Computed values

BCl3/H:4H-SiC(000-1), with each top-layer C bonded to a single H, undissociated, 1.02 molecules/nm²; r2SCAN+rVV10 (remark: not checked against measurements); adsorption energy (negative if bound): -0.32 eV
CH3 on the Al-precovered (15.8 atoms nm⁻²), Al/Rh-terminated RhAl(110) surface, 1.01 nm² surface supercell; RPBE//rev-vdW-DF2 (remark: the same calculation in rev-vdW-DF2 missed its lab check on clean surfaces; the surface itself rearranges); adsorption energy (negative if bound): -2.09 eV; change in adsorption energy from the clean surface (positive if weaker): -0.73 eV
BCl3 on amorphous Ta2O5 with 4.7 OH/nm², undissociated, 0.79 molecules/nm²; HSE06-D3//r2SCAN+rVV10 (remark: not checked against measurements; one small patch, and a learned potential made the glass; the surface is metastable, as it has a lower form); adsorption energy (negative if bound): -1.76 eV
adsorbed CoH(PF3)4 on CoSi(100) (mixed Co/Si termination, PF3 precoverage 2.6 nm⁻²), 1.56 nm² surface supercell; r2SCAN+rVV10//rev-vdW-DF2 (remark: the same calculation in rev-vdW-DF2 missed its lab check on clean surfaces; the energy of spin polarization is rev-vdW-DF2's; the slab's lower magnetic state isn't used); adsorption energy (negative if bound): -1.03 eV; change in adsorption energy from the clean surface (positive if weaker): -0.19 eV
ClF3/Si(111):Cl, with each top-layer Si bonded to a single Cl, undissociated, 0.87 molecules/nm²; HSE06-D3//r2SCAN+rVV10 (remark: not checked against measurements; at best metastable, as a reacted form is lower in r2SCAN+rVV10); adsorption energy (negative if bound): -0.18 eV
AlMe2(OiPr) adsorbed on Ge(100)-(2×1), with one OH and one H on each dimer, and every OH on the same side of the row, undissociated, 0.78 molecules/nm²; HSE06-D3//r2SCAN+rVV10 (remark: not checked against measurements; counts from the monomer, though the vapour can be largely dimers); adsorption energy (negative if bound): -1.94 eV
Cl2 adsorbed on amorphous HfO2 with 6.7 F per nm², coverage 0.84 per nm², intact; r2SCAN+rVV10 (remark: not checked against measurements; one small patch, and a learned potential made the glass; the surface is metastable, as it has a lower form); adsorption energy (negative if bound): -0.67 eV
Ru(dmbd)(CO)3 adsorbed on Ru(10-15) precovered with 5.9 O per nm², 1.69 nm² cell, dmbd: 2,3-dimethylbutadiene; r2SCAN+rVV10//rev-vdW-DF2 (remark: the same calculation in rev-vdW-DF2 missed its lab check on clean surfaces; the search may have missed a lower arrangement of the layer); adsorption energy (negative if bound): -3.85 eV
CH3 adsorbed on (211)-oriented rhodium after prior adsorption of 1.7 C₅H₅ groups per nm², 1.78 nm² surface supercell; r2SCAN+rVV10//rev-vdW-DF2 (remark: the same calculation in rev-vdW-DF2 missed its lab check on clean surfaces; the search may have missed a lower arrangement of the layer; the slab's lower magnetic state isn't used); adsorption energy (negative if bound): -2.36 eV
atomic Cl adsorbed on Si-terminated MnP-type RhSi(011) (axes b < a < c) precovered with 4.4 PF3 per nm², 1.58 nm² surface supercell; r2SCAN+rVV10//rev-vdW-DF2 (remark: the same calculation in rev-vdW-DF2 missed its lab check on clean surfaces); adsorption energy (negative if bound): -3.47 eV; change in adsorption energy from the clean surface (positive if weaker): 0.26 eV
H2 adsorbed on the (111) surface of Ir precovered with 2.5 Me-amd per nm², 1.61 nm² cell, Me-amd: N,N'-dimethylacetamidinate; r2SCAN+rVV10//rev-vdW-DF2 (remark: the same calculation in rev-vdW-DF2 missed its lab check on clean surfaces); adsorption energy (negative if bound): -0.10 eV
Al(N(CH3)2)2(dmap) adsorbed on Al/Cu-terminated η2-CuAl(001) (axes b < c < a), dmap: 1-dimethylamino-2-propoxide; optB88-vdW//rev-vdW-DF2 (remark: the same calculation in rev-vdW-DF2 missed its lab check); adsorption energy (negative if bound): -3.44 eV; formation energy (against Al(s), CH4(g), H2O(g), NH3(g) and H2(g)): 2.45 eV
SiH2Cl2 on Si-terminated IrSi(011) (cell axes b < a < c) pre-covered with 10.2 F/nm², 1.57 nm² surface supercell; optB88-vdW//rev-vdW-DF2 (remark: the same calculation in rev-vdW-DF2 missed its lab check on clean surfaces; the surface itself rearranges; the layer rearranges into a lower form than its reference; an adsorbed state may be short-lived; it may split as it lands; the layer has a lower arrangement that the search missed; the search may have missed a lower arrangement of the layer; may include a further rebuilding of the surface); adsorption energy (negative if bound): -0.19 eV
SiH2Cl2 adsorbed on Si-terminated TaSi2(10-12) precovered with 7.9 CH3 per nm², 1.53 nm² cell; rev-vdW-DF2 (remark: this method missed its lab check on clean surfaces; the surface itself rearranges; an adsorbed state may be short-lived; it may split as it lands; the layer has a lower arrangement that the search missed); adsorption energy (negative if bound): -0.38 eV
Al(N(CH3)2)3 adsorbed on Al/Ni-terminated NiAl(110) precovered with 1.2 iPr-dad per nm², 1.64 nm² cell, iPr-dad: 1,4-diisopropyl-1,4-diazabutadiene; RPBE//rev-vdW-DF2 (remark: the same calculation in rev-vdW-DF2 missed its lab check on clean surfaces); adsorption energy (negative if bound): 0.96 eV; change in adsorption energy from the clean surface (positive if weaker): 1.72 eV
CO2/β-Si3N4(0001) (clean surface), undissociated, 0.67 molecules/nm²; rev-vdW-DF2//r2SCAN+rVV10 (remark: not checked against measurements; the surface is metastable, as it has a lower form); adsorption energy (negative if bound): -3.32 eV
XeF2 on fluorinated bixbyite Y2O3(111) (3.1 bridging F/nm²), undissociated, 0.52 molecules/nm²; HSE06-D3//r2SCAN+rVV10 (remark: not checked against measurements; at best metastable, as a reacted form is lower in r2SCAN+rVV10); adsorption energy (negative if bound): -0.72 eV
HNMe2 adsorbed on hydroxylated α-Al2O3(0001), with 5.1 terminal OH and 5.1 bridging OH per nm², coverage 0.73 per nm², intact; ωB97M-V//r2SCAN+rVV10 (remark: not checked against measurements; at best metastable, as a reacted form is lower in r2SCAN+rVV10; a bond of the surface opens); adsorption energy (negative if bound): -1.36 eV
SiMe2(NMe2)2 adsorbed on bare GaAs(110), coverage 0.74 per nm², intact; r2SCAN+rVV10 (remark: this method missed its lab check); adsorption energy (negative if bound): -1.12 eV
WO2 on Si-terminated tetragonal WSi2(112) with 16.9 preadsorbed Si atoms/nm², 1.24 nm² surface supercell; optB88-vdW//rev-vdW-DF2 (remark: the same calculation in rev-vdW-DF2 missed its lab check on clean surfaces; the surface itself rearranges; an adsorbed state may be short-lived; the layer has a lower arrangement that the search missed); adsorption energy (negative if bound): -4.78 eV
I adatom on Ni-precovered, Si-terminated NiSi2(111) (15.6 Ni/nm²), 1.15 nm² surface supercell; r2SCAN+rVV10//rev-vdW-DF2 (remark: the same calculation in rev-vdW-DF2 missed its lab check on clean surfaces); adsorption energy (negative if bound): -2.98 eV; change in adsorption energy from the clean surface (positive if weaker): -0.40 eV
Ru(EtCp)2 adsorbed on GaN(0001), with NH2 on three in four of the top Ga atoms and NH3 on the rest, undissociated, 0.95 molecules/nm²; r2SCAN+rVV10 (remark: not checked against measurements; the slab has an unscreened polarization field); adsorption energy (negative if bound): -0.78 eV
HCl on Si-terminated PtSi(011) (cell axes b < a < c) pre-covered with 7.6 Pt/nm², 1.58 nm² surface supercell; RPBE//rev-vdW-DF2 (remark: the same calculation in rev-vdW-DF2 missed its lab check on clean surfaces; an adsorbed state may be short-lived; the layer has a lower arrangement that the search missed); adsorption energy (negative if bound): 0.13 eV
adsorbed SiHCl3 on tetragonal MoSi2(112) (Si termination, 8.1 Cl/nm² preadsorbed), 1.24 nm² surface supercell; r2SCAN+rVV10//rev-vdW-DF2 (remark: the same calculation in rev-vdW-DF2 missed its lab check on clean surfaces; the surface itself rearranges; the layer has a lower arrangement that the search missed; may include a further rebuilding of the surface); adsorption energy (negative if bound): -0.42 eV; change in adsorption energy from the clean surface (positive if weaker): -0.01 eV